| crystal | symmetry | system | theory | remark | result |
|---|---|---|---|---|---|
| Re on Mo's site in free-standing monolayer MoS2 (2H) under 2% biaxial tension | - | - | dielectric-dependent range-separated hybrid r2SCAN | depends on the cell's size; such values missed their lab check | transition level above valence band (+1/0) 1.41 eV; transition level below conduction band (+1/0) 0.83 eV; transition level relative to the vacuum level (+1/0) -5.10 eV |
| oxygen-vacancy–fluorine complex near the interface of an amorphous Al₂O₃ film on amorphous InGaZn₄O₇ | - | z = 0.7 Å into amorphous Al₂O₃, with z = 0 at interface 1 | DFT-HSE06 | one site in one model; includes a wider rearrangement of the stack; a lower structure may be missing; not checked against measurements | passivation reaction energy (negative if exothermic) exchanging atoms with F2 molecules (Fermi level at mid-gap of amorphous InGaZn4O7) -3.26 eV; passivation reaction energy (negative if exothermic) from HF, releasing 1/2 H2 (Fermi level at mid-gap of amorphous InGaZn4O7) -0.35 eV |
| bare W(110) | - | WCl5 adsorbed on a full inhibitor layer of bis(dimethylamino)dimethylsilane (bound by SiMe2(NMe2)2 → SiC4H12N* + C2H6N*; 1.3 per nm²), 1.48 nm² cell, gas at 10 Pa | transition-state theory on r2SCAN+rVV10 | not checked against measurements; it binds more strongly between the inhibitors; the adsorbed precursor is ionized, so this holds only at about one per cell; with estimated vibrations | log10 of the equilibrium fractional coverage by the intact molecule, ignoring reactions (400 °C) -2.9 |
| fcc Rh(110) with one adsorbed Cl atom per cell | - | 123 Å² surface cell | DFT-r2SCAN | not checked against measurements | fraction of reflected electrons that keep their in-plane wavevector 0.85; fraction of electrons reflected into another band 0.29 |
| hexagonal Co (cobalt metal) | P6₃/mmc | under uniaxial compression along [0001], all other stress components relaxed | RPBE | not checked against measurements | ideal compressive strength (first peak of the true stress) 45.2 GPa; engineering compressive strain at the peak stress 14 % |
| Cl atom loss from gaseous NiCl₂(C₂H₄) to form NiCl(C₂H₄) | - | - | PBE0-D3(BJ)//ωB97X-D3(BJ) | not checked against measurements | bond dissociation energy at 0 K 2.64 eV |
| rutile TiO2 with 2 Sc for Ti and 2 F for O in 8 formula units | - | lowest arrangement found, stress-free, space group P1, the ideal rutile cell's axes a ≤ b | DFT-PBEsol | not checked against measurements; undoped rutile TiO2 comes out much too soft; includes local shifts around the defects | mean polar displacement of Ti along a 0.026 Å; mean polar displacement of Ti along b 0.022 Å; mean polar displacement of Ti along c 0.112 Å |
| c-boron nitride | - | C replacing B, q = -1 | DFT-r2SCAN | - | Bader charge of B (one atom 2.7 Å from the defect's centre) 2.19 e; Bader charge of B (mean over 3 atoms 3.1 Å from the defect's centre) 2.20 e; Bader charge of N (one atom 3.6 Å from the defect's centre) -2.16 e; Bader charge of B (one atom 4.1 Å from the defect's centre) 2.20 e; Bader charge of B (one atom 4.5 Å from the defect's centre) 2.20 e |
| amorphous mixed oxide of indium, gallium and zinc in the atomic proportions 1:1:2 | - | In atom (bonded to 6 O; 3.68 Å from the defect) at an O vacancy holding one H (charge +1; as H on metal; the missing O was bonded to 1 In, 1 Ga and 2 Zn; nearest metals In at 2.0 Å, Zn at 2.3 Å, Zn at 2.4 Å, Ga at 2.7 Å and Zn at 3.5 Å) | HSE06 on r2SCAN geometries | such values missed their lab check, which had only other elements; a learned potential made the glass; includes a lasting rearrangement of the glass | quadrupole coupling C_Q of ¹¹⁵In 241 MHz |
| amorphous InGaZnO4 (cooled at 3 K/ps) | - | Ga atom (bonded to 4 O at 1.86 to 1.97 Å), defect-free, quenched sample 5 | DFT-r2SCAN | such values missed their lab check; a learned potential made the glass; the sign means little, as η is near 1 | quadrupole coupling C_Q of ⁷¹Ga 27.4 MHz; field-gradient asymmetry η 0.98 |
| gas-phase reaction Ru(cyclo[CHCHCHCHN])(EtCp) + Si(OH)4 → Ru(cyclo[CHCHCHCHN])(OSi(OH)3) + EtCpH | - | second reactant: a molecular model of a silanol, in a model with no Si-H; surface modeled: silica; EtCpH: 1-ethylcyclopentadiene | transition-state theory with Eckart tunneling on r2SCAN-D4//ωB97X-D3(BJ) | not checked against measurements | log10 of the rate constant in cm³ molecule⁻¹ s⁻¹ (100 °C, high-pressure limit) -39.7; log10 of the rate constant in cm³ molecule⁻¹ s⁻¹ (200 °C, high-pressure limit) -33.2; log10 of the rate constant in cm³ molecule⁻¹ s⁻¹ (300 °C, high-pressure limit) -29.2; log10 of the rate constant in cm³ molecule⁻¹ s⁻¹ (400 °C, high-pressure limit) -26.9 |
| β-Si3N4(0001) with 6.0 OH and 6.0 NH per nm², carrying the product of O-H* + Ru(EtCp)2 → O-Ru(EtCp)* + EtCpH | - | reaction Ru(EtCp)* + H2 → RuH(EtCp)* + H* (with that H on an atom that held the fragment), lateral cell area 1.50 nm², under 10 Pa of gas | transition-state theory on r2SCAN+rVV10 | not checked against measurements; includes a rearrangement of the surface; the product can fall back, so it assumes a further step that takes 1 s; the slab has a lower form | log10 of the net rate per site in s⁻¹, ignoring competing reactions (150 °C) -11.6; log10 of the net rate per site in s⁻¹, ignoring competing reactions (250 °C) -11.5; log10 of the net rate per site in s⁻¹, ignoring competing reactions (350 °C) -11.4; log10 of the net rate per site in s⁻¹, ignoring competing reactions (450 °C) -11.4 |
| a shorted capacitor of polar (Pca21) Hf0.5Zr0.5O2 (111) between Ru(0001) electrodes | - | 6 cation planes thick, ordered alloy, hcp Ru strained to fit the film, abrupt single-domain model, polarization counted from cubic fluorite, with 1/2 O added for each outermost cation at its top interface, polarized toward the top interface, at the interface that the polarization points away from | r2SCAN+rVV10 | not checked against measurements | areal density of contacts from the film's Hf to the electrode's Ru 15.5 per nm²; shortest length of contacts from the film's Hf to the electrode's Ru 3.01 Å; mean length of contacts from the film's Hf to the electrode's Ru 3.43 Å |
| isolated neutral He–Zn atom pair | - | zero of energy at infinitely separated atoms, lowest electronic state obtained | scalar-relativistic CCSD(T) | not checked against measurements | interaction energy (0.25 Å apart) 791.3 eV; interaction energy (0.3 Å apart) 511.2 eV; interaction energy (0.35 Å apart) 345.7 eV; interaction energy (0.4 Å apart) 243.7 eV; interaction energy (0.45 Å apart) 178.1 eV; interaction energy (0.5 Å apart) 134.0 eV |
| vapor-phase H₂ addition to MoO₂Cl₂ producing Mo(OH)₂Cl₂ | - | - | ωB97X-D3(BJ) | - | activation entropy at 298 K and 1 bar (from separated reactants, singlet path) -126.8 J/(mol K); zero-point contribution to the activation enthalpy (from separated reactants, singlet path) 8.2 kJ/mol |
| TiN(111) + 1 ML O (next-layer N sites) + 1/3 ML H (on O) | - | reaction O-H* + Ru(EtCp)2 → O-Ru(EtCp)* + EtCpH (Ru(EtCp)2 = bis(ethylcyclopentadienyl)ruthenium) at a full inhibitor layer of trimethoxy(propyl)silane (bound by Si(nPr)(OMe)3 + H* → SiC5H13O2* + CH4O; 1.8 per nm²), lateral cell area 1.62 nm², under 10 Pa of gas | transition-state theory on optB88-vdW//r2SCAN+rVV10 | not checked against measurements; an unconfirmed saddle; with estimated vibrations | Arrhenius activation energy of the reaction from the adsorbed state (250 °C) 2.57 eV; log10 of the rate constant of the reaction from the adsorbed state in s⁻¹ (250 °C) -11.2; log10 of the reaction probability per collision (250 °C) -20.6 |
| gas-phase reaction Ru(tmm)(CO)2 + Si(NH2)(OSiH3)3 → RuH(NHSi(OSiH3)3)(tmm)(CO)2 | - | second reactant: a molecular model of an amino group on oxide; surface modeled: silicon oxynitride; tmm: trimethylenemethane | PBE0-D3(BJ)//ωB97X-D3(BJ) | not checked against measurements; the pair has a much lower bound form, so the molecule may stay on the site instead; a species has a lower, rearranged form; a species is a high-lying triplet, not what would really form | reaction enthalpy at 298 K 139.0 kJ/mol |
| adsorbate-free wurtzite-type ZnO(101̄0) | - | Cl atom (in Cl2Hf; bonded to Hf, and to Zn of the surface; one of 2 alike) of the adsorbed product of the step HfCl3* → HfCl2* + Cl* (earlier: HfCl4 dissociates at its bond to Cl), at a coverage of 0.75/nm² | PBEsol ΔSCF on r2SCAN+rVV10 geometries | its lab check passed, but had no case like this; the product may have lower forms | core-level Cl 2p3/2 binding energy (from the vacuum level of the adsorbate-free surface, calibrated to one measured line) 204.09 eV |
| isolated neutral Br–I atom pair | - | lowest-lying state found, central collision (b = 0), energy in the centre-of-mass frame | scalar-relativistic PBE0 | not checked against measurements | distance of closest approach (at 1 eV) 1.991 Å; distance of closest approach (at 3 eV) 1.903 Å; distance of closest approach (at 10 eV) 1.730 Å; distance of closest approach (at 30 eV) 1.504 Å; distance of closest approach (at 100 eV) 1.208 Å; distance of closest approach (at 300 eV) 0.936 Å |
| YAG (Y3Al5O12) | Ia-3d | Ga on Al's site, on the 24d site with 4 O neighbours at a mean 1.77 Å, with the pure elements as reservoirs | r2SCAN with HSE06 band edges | not checked against measurements | formation energy with Fermi level in mid gap 2.98 eV; most stable charge with Fermi level in mid gap 0.00 e |
| gas-phase reaction ReEt(CO)5 → ReEt(CO)4 + CO | - | - | r2SCAN-D4//PBE0-D3(BJ) | not checked against measurements | bond dissociation enthalpy at 298 K 132.1 kJ/mol |
| gaseous HfF4(NHMe2) | - | name: (dimethylamine)tetrafluorohafnium | ωB97M-V//ωB97X-D3(BJ) | - | N 2p share of the orbital emptied by vertical ionization 56 %; H 1s share of the orbital emptied by vertical ionization 18 %; C 2p share of the orbital emptied by vertical ionization 10 %; F 2p share of the orbital emptied by vertical ionization 8 %; root-mean-square radius of the orbital emptied by vertical ionization 1.8 Å |
| hydroxylated monoclinic ZrO₂ (1̄11) surface with a bridging OH density of 4.5 nm⁻² | - | reaction MoOCl4 → MoOCl3* + Cl*, lateral cell area 1.33 nm², under 10 Pa of gas | transition-state theory on optB88-vdW//r2SCAN+rVV10 | r2SCAN+rVV10 missed its lab check on sticking probabilities; includes a rearrangement of the surface; other bonds change too; the product can fall back, so it assumes a further step that takes 1 s; with estimated vibrations | log10 of the net rate per site in s⁻¹, ignoring competing reactions (150 °C) 2.4; log10 of the net rate per site in s⁻¹, ignoring competing reactions (250 °C) 1.9; log10 of the net rate per site in s⁻¹, ignoring competing reactions (350 °C) 1.6; log10 of the net rate per site in s⁻¹, ignoring competing reactions (450 °C) 1.2 |
| dissociative attachment of a free electron to VOBr₃ (gas phase, products VOBr₂⁻ and Br) | - | - | r2SCAN-D4//ωB97X-D3(BJ) | not checked against measurements | thermochemical threshold energy at 0 K 0.40 eV |